Calculated properties

O vacancy decorated with 2 F atoms in the interfacial region of orthorhombic Hf0.5Zr0.5O2(100) on amorphous Al2O3, d_int = 0.7 Å (in a-Al2O3, from interface #1); TASK (remark: one site in one model; the glass itself may hold the carrier; involves a charge at which the stack's own anions bond to each other; the same calculation in HSE06 missed its lab check); ε(+2/0) − E_VBM (orthorhombic Hf0.5Zr0.5O2) 0.67 eV
H interstitial near the o-Hf0.5Zr0.5O2(100)/a-SiO2 interface, within amorphous SiO2, 6.4 Å off interface 1, attached to 1 O in charge state q = +1, to 1 Si in charge state q = -1; HSE06 (remark: one site in one model; a metastable level; the H stays a proton, with its electrons on the stack's own atoms; its depth differs with its charge; this method missed its lab check); ε(0/-1) − E_VBM (orthorhombic Hf0.5Zr0.5O2) 3.80 eV; (0/-1) transition level below the conduction band minimum of orthorhombic Hf0.5Zr0.5O2 1.76 eV; thermodynamic charge-state transition energy (0/-1) measured from the valence band top of amorphous SiO2 4.22 eV; (0/-1) charge transition level below the CBM of amorphous SiO2 3.25 eV